According to PET-MAD (on structures that it relaxed, not DFT), the (010) surface of MoAlB MAB phase (Cmcm) has an activation energy for dissociative chemisorption of H₂(g) (ML potential energies and geometries) of 0.27 eV.